Computed values

Within r2SCAN+rVV10, amorphous GeTeSe (atomic ratio Ge:Te:Se = 47:23:30) (remark: a learned potential made the glass; this method failed its lab check; its conductivities tend to be low) is found to have an AF thermal conductivity at 300 K of 0.180 W/m·K and a thermal diffusivity at 300 K of 0.128 mm²/s. amorphous TiZrAl (atomic ratio Ti:Zr:Al = 47:27:26) was studied in r2SCAN (remark: a learned potential made the glass; some cells are partly ordered; this method failed its lab check), where its κ_total(100 K) equals 1.76 W/m·K, its κ_total(150 K) equals 2.49 W/m·K, its κ_total(200 K) equals 3.17 W/m·K, its κ_total(250 K) equals 3.83 W/m·K, its κ_total(400 K) equals 5.83 W/m·K and its κ_total(500 K) equals 7.19 W/m·K. amorphous Ta–Si–O (22 at.% Ta, 7.7 at.% Si and 70.3 at.% O) was studied in r2SCAN+rVV10 (remark: a learned potential made the glass), where its c_v (harmonic, 500 K) equals 0.401 J/g·K and its c_v (harmonic, 600 K) equals 0.419 J/g·K. Br on O's site in amorphous Ta2O5 (mean over sites) was studied in HSE06 (remark: this method failed its lab check; a learned potential made the glass), where its (0/+) charge transition level above the VBM equals 4.31 eV, its (0/+) charge transition level below the CBM equals 0.58 eV, its (-/0) charge transition level above the VBM equals 4.21 eV, its (-/0) charge transition level below the CBM equals 0.68 eV, its (-/+) charge transition level above the VBM equals 4.26 eV and its (-/+) charge transition level below the CBM equals 0.63 eV. amorphous Ge26Se52S22 was studied in r2SCAN+rVV10 (remark: a learned potential made the glass; this method failed its lab check; its conductivities tend to be low), where its κ_AF(600 K) equals 0.142 W/m·K. amorphous SiB₇.₅₇₁C₅.₇₁₄ (density 2.475 g/cm³) was studied in r2SCAN+rVV10 (remark: a learned potential made the glass), where its Young's modulus of elasticity equals 306.668 GPa, its avg. bond length equals 1.686 Å, its formation energy E_f equals 0.236 eV/atom and its p equals -1.126 GPa. amorphous WNiBP (atomic ratio W:Ni:B:P = 33:25:17:25) was studied in r2SCAN (remark: a learned potential made the glass; not converged), where its thermopower at 300 K equals -1.6 μV/K. Within r2SCAN+rVV10, amorphous As42Ge23Te35 (remark: a learned potential made the glass; this method failed its lab check; its conductivities tend to be low) is found to have an AF thermal conductivity at 300 K of 0.146 W/m·K and a thermal diffusivity at 300 K of 0.110 mm²/s. Within r2SCAN+rVV10, amorphous Si–Al–Ti–O (17.4 at.% Si, 8.7 at.% Al, 8.7 at.% Ti and 65.2 at.% O) (remark: a learned potential made the glass; this method failed its lab check; its conductivities tend to be low) is found to have a κ_AF(600 K) of 1.11 W/m·K. Within r2SCAN+rVV10, amorphous In–Sn–Zn–Zr–O (12.1 at.% In, 10.6 at.% Sn, 7.6 at.% Zn, 7.6 at.% Zr and 62.1 at.% O) (remark: a learned potential made the glass; this method failed its lab check; its conductivities tend to be low) is found to have an AF thermal conductivity at 300 K of 0.858 W/m·K and a thermal diffusivity at 300 K of 0.339 mm²/s. Within r2SCAN+rVV10, amorphous Si–Al–Zr–O–N (24.3 at.% Si, 13 at.% Al, 3.2 at.% Zr, 29.1 at.% O and 30.3 at.% N) (remark: a learned potential made the glass) is found to have a material density of 3.19 g/cm^3. amorphous Ge50Se31Te19 was studied in r2SCAN+rVV10 (remark: a learned potential made the glass), where its material density equals 5.09 g/cm^3.